First-principles data

clean Cu₂O(111) surface, surface Cu atom (bonded to O, and to C of the adsorbate; 0.5 Å below the adsorbate-free surface's top heavy atom) beside intact adsorbed Mo(CO)6, adsorption density 0.81 nm⁻² / r2SCAN+rVV10 (remark: another termination may be more stable; the surface is metastable, as it has a lower form; partly dissociated, with a bond stretched by over 18%; includes a rearrangement of the slab; a bond of the surface opens) / bonded Cu–O distance 1.91 angstrom / copper–carbon bond distance to the adsorbate 1.98 angstrom
hexagonal La2O3 [P-3m1], vacancy of O next to interstitial H, charge -3, spin 1, on the O site with 4 La at a mean 2.39 Å, about C3v symmetry, nucleus: O with 4 La at 2.30 to 2.50 Å, 2.5 Å from the atom with the most spin, mean of 3 alike / HSE06 (remark: not fully relaxed) / site-projected net spin of p character (PAW sphere) 0.021 electrons
a-GaZnO (Ga:Zn = 1:1), O atom (bonded to 1 Ga and 3 Zn; 3.15 Å from the defect) at an O vacancy with one H 2.8 Å away (charge -1; as H on metal; the missing O was bonded to 2 Ga and 1 Zn; the metals nearest to the vacant site are Ga at 1.5 Å, Zn at 1.9 Å, Ga at 2.1 Å, Zn at 3.3 Å and Ga at 3.4 Å) / r2SCAN (remark: not checked against measurements; a learned potential made the glass; metals trap two of the electrons; without the cell's charged background, about 0.2 eV higher per unit of positive charge; with the core hole its sign may differ) / initial-state O 1s core-level shift (CLS) from the mean O binding energy in the defect-free film -0.14 eV / O 1s binding energy shift in the initial-state approximation, relative to the same atom without the defect -0.20 eV
Pd_i in amorphous InGaZnO₄, charge state q = +2, arithmetic mean over cells / HSE06 on r2SCAN geometries (remark: not checked against measurements; a learned potential made the glass; a saddle is unconfirmed; a lower path may be missing) / energy barrier to migrate 10 Å from the most stable site 3.02 eV
W interface diffusion at the Ru(0001) ∥ TiN(111) CSL interface (N termination), surface cell ratio 16:13, misorientation 13.9°, ε1 = 0.3% and ε2 = 0.3% in TiN / RPBE (remark: the same calculation in r2SCAN missed its lab check; an idealized interface) / Arrhenius activation energy for diffusion along [2-1-10], including any point-defect formation term 3.24 eV / Arrhenius activation energy for diffusion along [01-10], including any point-defect formation term 3.24 eV / change in diffusion activation energy from bulk to boundary (direction of lowest activation energy) -1.66 eV / ΔQ + E_seg for the direction of lowest activation energy, with ΔQ = Q_gb − Q_bulk -2.52 eV
cubic boron phosphide [F-43m], under uniaxial tension along [100], all other stress components relaxed / r2SCAN (remark: past the first instability in r2SCAN) / lateral strain ε_lat normal to the plane containing the load axis and [010] at 30% longitudinal tensile strain -0.4 % / lateral strain ε_lat normal to the plane containing the load axis and [010] at 32.5% longitudinal tensile strain -0.3 % / lateral strain ε_lat normal to the plane containing the load axis and [010] at 35% longitudinal tensile strain -0.5 % / lateral strain ε_lat normal to the plane containing the load axis and [010] at 37.5% longitudinal tensile strain -0.4 % / lateral strain ε_lat normal to the plane containing the load axis and [010] at 40% longitudinal tensile strain -0.9 %
(110) ZnF₂, reaction Zn(CF3COO)* + F* + CF3COOH(g) → Zn(CF3COO)2* + HF(g) at a top Zn atom (originally bonded to 5 F), cell area 1.65 nm² / rev-vdW-DF2//r2SCAN+rVV10 (remark: not checked against measurements; a state may be metastable) / ligand uptake energy (negative = exothermic) 0.09 eV
amorphous In-Ga oxide (In:Ga = 1:5), O atom (bonded to 3 Ga; 3.41 Å from the defect) at interstitial H (charge -1; as a hydroxyl; nearest metals Ga at 2.3 Å, Ga at 2.5 Å, Ga at 2.6 Å, Ga at 2.7 Å and Ga at 2.7 Å) / LAK on r2SCAN geometries (remark: such values missed their lab check; a learned potential made the glass; metals trap two of the electrons, and in HSE06 such forms are almost never as stable as charge +1; includes a lasting rearrangement of the glass) / C_Q(¹⁷O) 4.77 MHz